Computed values

With RPBE//rev-vdW-DF2, we obtain for CH2CHCHCH2 adsorbed on Rh(211) (1.07 nm² cell) (remark: at best metastable in rev-vdW-DF2; a forced packing, past saturation) a mean adsorption energy per adsorbate (negative if bound) (4.7 per nm²) of 0.07 eV.
Calculations on RuCp2 adsorbed on 4H-SiC(0001), with one OH on each top Si atom (coverage 1.02 per nm², intact) with rev-vdW-DF2//r2SCAN+rVV10 (remark: not checked against measurements; an idealized termination) yield an adsorption energy (negative if bound) of -0.44 eV.
Calculations on regular Si–Si pair bond in the near-interface region of Si4O5N2 on Si(001) (0.1 Å into the amorphous Si4O5N2 from interface 2, total charge +1, reaction: Si-H-Si → Si-Si + H on a nearby anion) with hybrid DFT (HSE06) (remark: one path at one site in one model; an end point may not be fully relaxed; the path dips below its start; the products have a lower arrangement; not checked against measurements) yield a reaction energy (final less initial state) of 0.02 eV.
Calculations on an In atom (with a share of the trapped electrons; neighbours O at 2.20, 2.22, 2.23 and 2.25 Å; nearest metal In at 2.91 Å; 1.82 Å from the defect) at an O vacancy holding one H (charge -1; as H on metal; the missing O was bonded to 2 In, 1 Ga and 1 Zn; nearest metals In at 1.8 Å, In at 1.9 Å, In at 2.7 Å, In at 3.3 Å and Ga at 3.6 Å) in amorphous mixed oxide of indium, gallium and zinc in the atomic proportions 5:1:3 with HSE06 on r2SCAN geometries (remark: such values missed their lab check, which had only other elements; a learned potential made the glass; it may ionize in a larger cell; metals trap two of the electrons, and in HSE06 such forms are almost never as stable as charge +1) yield a quadrupole coupling C_Q of ¹¹⁵In of 250 MHz and a field-gradient asymmetry η of 0.69.
With DFT (r2SCAN), we obtain for an O atom (bonded to 3 Ga at 1.82 to 1.87 Å) in Ga2O3 in the amorphous phase (defect-free, quenched sample 2) (remark: such values missed their lab check; a learned potential made the glass) a quadrupole coupling C_Q of ¹⁷O of 5.19 MHz and a field-gradient asymmetry η of 0.26.
Calculations on the gas-phase ion-pair formation e⁻ + BF3(PMe3) → BF3⁻ + PMe3⁺ + e⁻ with r2SCAN-D4//ωB97X-D3(BJ) (remark: not checked against measurements) yield a thermochemical threshold energy at 0 K of 8.67 eV.
With hybrid DFT (HSE06), we obtain for vanadium on Mo's site in free-standing monolayer 2H-MoS2 (remark: such sites, shapes and spins missed their lab check) a net spin moment (charge +1) of 2 μB, a distance from the V atom to its nearest neighbour, S (charge +1) of 2.34 Å, a Bader charge of the V atom (charge +1) of 1.47 e, a net spin moment (charge 0) of 1 μB, a distance from the V atom to its nearest neighbour, S (charge 0) of 2.32 Å and a Bader charge of the V atom (charge 0) of 1.47 e.
Calculations on gaseous PF2Br (name: bromodifluorophosphine) with r2SCAN-D4//ωB97X-D3(BJ) (remark: not checked against measurements) yield an adiabatic ionization energy of 10.14 eV, an adiabatic electron affinity of 0.99 eV and an anion vertical detachment energy of 3.36 eV.
Calculations on Be-doped wurtzite ZnO with Be on 33.3% of cation sites (stress-free, one quasi-random Zn32Be16O48 cell) with DFT (PBEsol) (remark: not checked against measurements) yield a static permittivity perpendicular to c (at fixed strain) of 9.55 and a static permittivity along c (at fixed strain) of 10.26.
With RPBE//r2SCAN+rVV10, we obtain for the reaction BH2* → BH* + H* (decomposition of an adsorbed fragment; the group's H moves to a surface Si atom that is three or more bonds from its site, and its B atom bonds to a surface Si atom that is two bonds from its site) at the two atoms of one dimer (Si-BH2 and Si-H) on otherwise clean Si(001)-2×1 with an in-plane strain of −3.0% (2.22 nm² cell) (remark: r2SCAN+rVV10 missed its lab check on barriers; a state with two lone dangling bonds may have a lower, spin-polarized form; the surface rearranged as it relaxed) an activation barrier of 1.72 eV and a reverse barrier of 1.85 eV.
With DFT (r2SCAN), we obtain for planar-constrained hexagonal h-AlN with 8.33% of the cations replaced by B (stress-free, one quasi-random Al44B4N48 cell) (remark: not checked against measurements) an energy relative to the wurtzite phase of 278.2 meV per formula unit.
With r2SCAN ΔSCF on r2SCAN+rVV10 geometries, we obtain for a C atom (bonded to 3 H and C; C-C 1.50 Å) of intact adsorbed acetylacetone (enol) on clean (001)-oriented C54 TiSi2 surface (coverage 0.64 per nm²) (remark: not checked against measurements; the thin slab distorts; the surface is metastable, as it has a lower form; the hole is probably overscreened in this small cell; a charge-transfer final state, so the main line may lie higher) a core-level C 1s binding-energy shift (relative to C bonded to 3 H and C in gaseous Hacac, 1.50 Å from its heavy neighbour, after adding the adsorbate-free surface's work function) of -1.40 eV and a final-state (screening) part of the C 1s shift (relative to C bonded to 3 H and C in gaseous Hacac, 1.50 Å from its heavy neighbour, after adding the adsorbate-free surface's work function) of -1.56 eV.
With RPBE, we obtain for SiO2 (P3121, #152) (α-quartz structure, in tension along [10-1-1], other stresses relaxed) (remark: the structure may change to another form before the highest stress; the indices depend on the axes' setting, which may be turned 180° about c from the usual one) a true tensile stress (at 2.1% tensile strain) of 1.85 GPa, a true tensile stress (at 2.5% tensile strain) of 2.27 GPa, a true tensile stress (at 3.8% tensile strain) of 3.97 GPa, a true tensile stress (at 5% tensile strain) of 5.93 GPa, a true tensile stress (at 7.5% tensile strain) of 10.3 GPa and a true tensile stress (at 10% tensile strain) of 14.9 GPa.
Calculations on the gas-phase reaction SnMe3(OMe) → SnMe3 + OMe with r2SCAN-D4//PBE0-D3(BJ) (remark: not checked against measurements) yield a bond dissociation enthalpy at 298 K of 316.3 kJ/mol.
Calculations on H⁻ production by DEA to gas-phase H2CN with HCN as the neutral fragment (parent molecule: methaniminyl radical) with CCSD(T)//ωB97X-D3(BJ) (remark: not checked against measurements) yield a thermochemical threshold energy at 0 K of 0.35 eV.
Calculations on breakdown of IrH(CO)2 already adsorbed on iridium (111) into IrH(CO)* and CO* with harmonic transition-state theory on optB88-vdW//rev-vdW-DF2 (remark: the same calculation in rev-vdW-DF2 missed its lab check on barriers) yield a log10 of the forward rate constant in s⁻¹ (200 °C) of 10.0, a log10 of the forward rate constant in s⁻¹ (300 °C) of 10.5, a log10 of the forward rate constant in s⁻¹ (400 °C) of 10.8 and a log10 of the backward rate constant in s⁻¹ (300 °C, per site at unit coverages) of 9.3.
With r2SCAN+rVV10//rev-vdW-DF2, we obtain for HCHO* → HCO* + H* on Al/Sc-terminated Al3Sc(111) (remark: not checked against measurements) a reaction energy (each species adsorbed separately) of 0.43 eV.
With ωB97X-D3(BJ), we obtain for gaseous RhOBr2⁺ (triplet, cation of: dibromooxorhodium) a Hirshfeld charge on the Rh atom of 0.66 e, a Hirshfeld charge on the O atom of -0.07 e, a Hirshfeld charge on each Br atom of 0.21 e, a Hirshfeld spin population on the Rh atom of 0.84, a Hirshfeld spin population on the O atom of 0.47 and a Hirshfeld spin population on each Br atom of 0.34.
Calculations on a free pair of neutral niobium and molybdenum atoms (lowest electronic state found, spin-unrestricted) with scalar-relativistic r2SCAN yield an expectation value of S² (1.3 Å apart) of 0.75, an expectation value of S² (1.4 Å apart) of 0.75, an expectation value of S² (1.5 Å apart) of 0.75, an expectation value of S² (1.6 Å apart) of 0.75, an expectation value of S² (1.8 Å apart) of 0.76 and an expectation value of S² (2 Å apart) of 1.74.
With harmonic transition-state theory on optB88-vdW//rev-vdW-DF2, we obtain for transfer of the CH3C(CH2)(CH3)N ligand from adsorbed Mo(CH3C(CH2)(CH3)N) to the Mo(111) surface, giving Mo* and CH3C(CH2)(CH3)N* (remark: the same calculation in rev-vdW-DF2 missed its lab check on barriers) a log10 of the forward rate constant in s⁻¹ (200 °C) of 5.3, a log10 of the forward rate constant in s⁻¹ (300 °C) of 6.7, a log10 of the forward rate constant in s⁻¹ (400 °C) of 7.6 and a log10 of the backward rate constant in s⁻¹ (300 °C, per site at unit coverages) of 7.7.
Calculations on the reaction cyclo[CCHCHCHCHCH]* → CHCHCHCHCHC* on N/Ti-terminated TiN(100) with harmonic transition-state theory on optB88-vdW//rev-vdW-DF2 (remark: the same calculation in rev-vdW-DF2 missed its lab check on barriers) yield a log10 of the forward rate constant in s⁻¹ (200 °C) of -11.1, a log10 of the forward rate constant in s⁻¹ (300 °C) of -7.1, a log10 of the forward rate constant in s⁻¹ (400 °C) of -4.3 and a log10 of the backward rate constant in s⁻¹ (300 °C) of 10.2.
With DFT (r2SCAN), we obtain for an O atom (bonded to 2 Ga and 1 Zn; to 2 Ga and 2 Zn without the defect; 3.55 Å from the defect) at an O vacancy (charge 0; the missing O was bonded to 1 In, 1 Ga and 1 Zn; nearest metals Zn at 1.3 Å, Ga at 2.0 Å, In at 2.4 Å, Ga at 3.2 Å and Ga at 3.5 Å) in amorphous InGaZnO4 (cooled at 270 K/ps) (remark: such values missed their lab check; a learned potential made the glass; the sign means little, as η is near 1) a quadrupole coupling C_Q of ¹⁷O of -3.20 MHz and a field-gradient asymmetry η of 0.95.
Calculations on the gas-phase dissociative ionization e⁻ + GaHEt → GaEt⁺ + H + 2 e⁻ with CCSD(T)//ωB97X-D3(BJ) (remark: not checked against measurements) yield a thermochemical threshold energy at 0 K of 9.09 eV.
With HSE06 on r2SCAN geometries, we obtain for an In atom (bonded to 5 O; 3.72 Å from the defect) at an O vacancy holding one H (charge -1; as H on metal; the missing O was bonded to 2 In, 1 Ga and 1 Zn; nearest metals Ga at 1.8 Å, In at 1.9 Å, Zn at 2.6 Å, In at 3.0 Å and Ga at 3.6 Å) in amorphous In-Ga-Zn oxide (In:Ga:Zn = 1:3:2) (remark: such values missed their lab check, which had only other elements; a learned potential made the glass; it may ionize in a larger cell; metals trap two of the electrons, and in HSE06 such forms are almost never as stable as charge +1) a quadrupole coupling C_Q of ¹¹⁵In of -312 MHz.
Calculations on the reaction Al* + 3 H(Me2amd)(g) → Al vacancy holding 3 H + Al(Me2amd)3(g) (Me2amd = N,N'-dimethylacetamidinate) at a top Al atom (originally bonded to 3 O) on bare (0001) face of alpha-phase Al2O3 (1.37 nm² cell) with rev-vdW-DF2//r2SCAN+rVV10 (remark: r2SCAN+rVV10 missed its lab check on which materials etch) yield an overall reaction energy per atom removed of -0.98 eV.
Calculations on the aqueous oxidation of the Si-H bond of Si(GeH3)(OH)2-H (a cluster model of SiGe) by HO2⁻ (3 further explicit waters, etchant at 1 mol/L, multistep oxidation) with PBE0-D3(BJ)/SMD//B3LYP-D4 (remark: this method missed its lab check) yield a Gibbs energy of the reactant complex relative to the separated reactants (25 °C) of -16.9 kJ/mol, a Gibbs energy of the first transition state relative to the separated reactants (Si-O forms, 25 °C) of 21.6 kJ/mol, a Gibbs energy of the intermediate relative to the separated reactants (adduct, 25 °C) of 1.1 kJ/mol, a Gibbs energy of the second transition state relative to the separated reactants (H-O forms, Si-H breaks and O-O breaks, 25 °C) of 35.0 kJ/mol and a Gibbs energy of the product complex relative to the separated reactants (25 °C) of -457.7 kJ/mol.
With scalar-relativistic ωB97M-V, we obtain for a free pair of neutral silicon and iron atoms (lowest electronic state found, relative to the separate atoms) (remark: not checked against measurements) an interaction energy (1.8 Å apart) of -0.755 eV and an interaction energy (2 Å apart) of -1.665 eV.
With scalar-relativistic LDA, we obtain for a free pair of neutral strontium and platinum atoms (lowest electronic state found, head-on collision, by centre-of-mass energy) (remark: not checked against measurements) a distance of closest approach (at 300 eV) of 0.949 Å, a distance of closest approach (at 1000 eV) of 0.711 Å and a distance of closest approach (at 3000 eV) of 0.520 Å.
With r2SCAN+rVV10, we obtain for HBr on Si0.5Ge0.5(100)-(2×1):Cl, one Cl on every dimer atom (coverage 0.82 per nm², intact) (remark: one random arrangement of the alloy) a shortest nonbonded distance from adsorbate H to surface Cl of 2.64 Å and a largest change in Br-H bond length on adsorption of 0.004 Å.
With HSE06 on r2SCAN geometries, we obtain for an O atom (neighbours Zn at 1.94 Å (which has 4 O), Zn at 2.00 Å (4 O), In at 2.11 Å (4 O); 3.22 Å from the defect) at an O vacancy (charge +1; the missing O was bonded to 2 In and 2 Zn; nearest metals Zn at 1.7 Å, In at 2.1 Å, Zn at 2.3 Å, In at 2.4 Å and In at 3.8 Å) in amorphous mixed oxide of indium, gallium and zinc in the atomic proportions 3:1:1 (remark: not checked against measurements; a learned potential made the glass; it may ionize in a larger cell; this form is never the stable one in HSE06) an isotropic ¹⁷O hyperfine coupling of -77.0 MHz, a principal ¹⁷O hyperfine value (smallest in size) of -59.0 MHz, a principal ¹⁷O hyperfine value (middle in size) of -60.0 MHz and a principal ¹⁷O hyperfine value (largest in size) of -111 MHz.
With DFT (r2SCAN), we obtain for Se at the O position in ZnO a Bader charge of the Se atom (defect charge +2) of -0.11 e and a Bader charge of the Se atom (defect charge 0) of -0.87 e.
Calculations on gaseous IrCl4 with r2SCAN-D4//PBE0-D3(BJ) (remark: a ground state's spin is unsure) yield an energy of the doublet relative to the quartet of 38.6 kJ/mol.